r²SCAN on r²SCAN+rVV10 geometries predicts that one NH3 molecule in silicon oxycarbide (amorphous, 9 at% C, 0 at% H, model formula Si42C10O64) (remark: not checked against measurements; the glass is a bond-switching model; for the intact gas, which may also react with the glass; in some cells a lower path may be missing) has a median percolation barrier for permeation through 5 glass cells, each measured from the free gas of 0.47 eV and a median diffusion activation energy E_D (5 cells, maximum along the most favourable pathway through the glass, measured from the most stable site) of 1.55 eV.
scalar-relativistic PBE0 gives an isolated system of one neutral beryllium atom and one neutral thallium atom (state: lowest found, energy reference: free atoms) (remark: not checked against measurements; lacks spin-orbit coupling, which matters here) a V(r = 1.3 Å) of 14.84 eV, a V(r = 1.4 Å) of 10.02 eV, a V(r = 1.5 Å) of 6.727 eV, a V(r = 1.6 Å) of 4.477 eV, a V(r = 1.8 Å) of 1.885 eV and a V(r = 2 Å) of 0.392 eV.
r²SCAN-D4//PBE0-D3(BJ) gives the gas-phase reaction V(NHtBu)4 → V(NH2)(NHtBu)3 + Me2C=CH2 (remark: not checked against measurements) a ΔH‡ (298 K), one step of 265.8 kJ/mol.
transition-state theory on r²SCAN-D4//PBE0-D3(BJ) gives the gas-phase reaction Ta(OMe)5 + SiH4 → TaH(OMe)4 + SiH3(OMe) (remark: not checked against measurements; the saddle lies below the separated products) a base-10 logarithm of the per-molecule reaction rate in s⁻¹ at 200 °C and p(co-reactant) = 100 Pa of -1.6, a base-10 logarithm of the per-molecule reaction rate in s⁻¹ at 300 °C and p(co-reactant) = 100 Pa of -1.1 and a base-10 logarithm of the per-molecule reaction rate in s⁻¹ at 400 °C and p(co-reactant) = 100 Pa of -0.7.
r²SCAN + Kubo-Greenwood on PBEsol geometries gives random substitution of titanium by aluminum in TiN (titanium nitride) (Fm-3m) (c = 5.8/100 per lattice site, or 12% relative to Ti sites only, static ions, directional average) (remark: not checked against measurements) a ρ_0 of 26.8 micro-ohm cm and a concentration-normalised residual resistivity of the defects of 4.6 μΩ cm per % of sites.
RPBE//rev-vdW-DF2 gives SiCl2OCH(CH3)2* → CH3CH(CH3)O* + SiCl2* on Si-terminated C54-TiSi2(111) (remark: not checked against measurements) an energy change of the surface reaction, each species adsorbed on its own of 0.47 eV.
RPBE on r²SCAN+rVV10 geometries predicts that single Ga adatom on a free-standing pristine 1T-PtSe2 monolayer (remark: the same calculation in r2SCAN+rVV10 missed its lab check; may not be converged) has a maximum binding energy over all sites, relative to the free atom (positive = bound) of 1.93 eV and a saddle-point energy for permeation relative to the free atom of 0.47 eV.
RPBE//rev-vdW-DF2 predicts that NH2 adlayer on the Co/Si-terminated CoSi2(110) surface (1.21 nm² of surface per periodic cell) (remark: not checked against measurements) has an E_form per adsorbate (mean, 0.8 nm⁻², reference states NH3(g), H2(g)) of -0.58 eV, an E_form per adsorbate (mean, 3.3 nm⁻², reference states NH3(g), H2(g)) of -0.44 eV, an E_form per adsorbate (mean, 4.9 nm⁻², reference states NH3(g), H2(g)) of -0.39 eV, an E_form per adsorbate (mean, 6.6 nm⁻², reference states NH3(g), H2(g)) of -0.25 eV, an E_form per adsorbate (mean, 8.2 nm⁻², reference states NH3(g), H2(g)) of -0.13 eV and an E_form per adsorbate (mean, 9.9 nm⁻², reference states NH3(g), H2(g)) of -0.02 eV.
PBEsol ΔSCF on r²SCAN+rVV10 geometries gives a C atom (in C6H17HfN2; bonded to 2 H, N and C; one of 2 alike) of the adsorbed product of the step O-Hf(NEtMe)3* + H2 → O-HfH(NEtMe)2* + HNEtMe (earlier: Hf(NEtMe)4 binds at O-H and loses NEtMe as HNEtMe) on α-cristobalite SiO2(101) with 4.9 single silanols per nm² (coverage 0.61 per nm²) (remark: not checked against measurements; the product may have lower forms) a C 1s XPS peak shift in binding energy, referenced to C with bonds to 2 H, N and C in Hf(NEtMe)4 vapour of -0.23 eV.
HSE06 predicts that C on O's site next to C on O's site in monoclinic ZrO2 (P21/c) (in its lowest form at each charge) (remark: not checked against measurements) has a ΔE^f (q = 0, hydrostatic, ΔV/V_0 = -1.5%) of 154 meV, a ΔE^f (q = 0, hydrostatic, ΔV/V_0 = +1.5%) of -170 meV, an E_form(ε_biax = -2%) − E_form(ε_biax = 0), (001) plane, q = 0 of 36 meV, an E_form(ε_biax = +2%) − E_form(ε_biax = 0), (001) plane, q = 0 of -133 meV, a formation energy relative to the unstrained crystal at -1% strain under [100] uniaxial stress, defect charge 0 of -17 meV and a formation energy relative to the unstrained crystal at +1% strain under [100] uniaxial stress, defect charge 0 of 14 meV.
r²SCAN+rVV10 gives the reaction Al-O + HF → Al-F + H-O of one molecule with one Al-O bond in amorphous Al2SiO5 network (at one 1.72 Å bond picked for a low transition state, with the attacked Al bonded to 4 O, and the leaving O to 1 Si and 1 Al at an angle of 121° to the bond, at the transition state) (remark: a learned potential made the glass; the attacked bond doesn't fully break) a q_Bader(attacked Al) of 2.51 e, a Bader effective charge of the departing O atom of -1.58 e, a net Bader charge on the reacting molecule's F of -0.83 e and a Bader charge q(H) of the transferred atom of 0.73 e.
LDA gives Pca2₁ ZrO2 with Y on 3.12% and V on 3.12% of the cation sites (no applied stress, one SQS realization with cell contents Zr30YVO64) (remark: not checked against measurements) a cell parameter a of 5.227 Å, a unit-cell parameter b of 5.016 Å and a c-axis lattice parameter of 5.036 Å.
r²SCAN gives an O atom (bonded to 2 In and 2 Zn; 3.16 Å from the defect) at an O vacancy (charge +2; the missing O was bonded to 1 In and 3 Zn; nearest metals Zn at 2.3 Å, Zn at 2.3 Å, Zn at 2.5 Å, In at 2.5 Å and Zn at 3.0 Å) in amorphous ternary oxide containing indium and zinc in a mole ratio of 1 to 1 (remark: not checked against measurements; a learned potential made the glass; without the cell's charged background, about 0.2 eV higher per unit of positive charge; with the core hole its sign may differ) an initial-state contribution to the O 1s binding energy shift from the average over O atoms in the defect-free film of 0.35 eV and an initial-state contribution to the O 1s binding energy shift, referenced to the same atom with no defect present of 0.25 eV.
RPBE//rev-vdW-DF2 predicts that the reaction cyclo[CCHCHCHCHCH]* → cyclo[CCCHCHCHCH]* + H* on Ru/Si-terminated CsCl-type RuSi(110) (remark: not checked against measurements) has an energy change of the surface reaction, each species adsorbed on its own of 0.35 eV.
r²SCAN predicts that the recoil ejection of Ga(OH) from the surface of rearranged form of amorphous InGaZnO4 with OH (T = 0 K, supercell area 1.16 nm², outward normal recoil of the whole Ga(OH) species, with its Ga atom 2.48 Å deeper than the topmost atom and 3 Ga–O bonds to the surface) (remark: not checked against measurements; a learned potential made the glass) has an unrelaxed removal energy of neutral Ga(OH) (all atoms fixed) of 8.78 eV.
r²SCAN gives an N vacancy near the interface of SiO2 on Si3N4 (6.2 Å into the amorphous Si3N4 from interface 2, at a site bonded to 3 Si) (remark: one site in one model; a nearby site is lower; a lower state of another sort isn't counted; includes a wider rearrangement of the stack; not converged with the cell's size; the same calculation in HSE06 missed its lab check) a U_eff (q = +2) of -0.42 eV.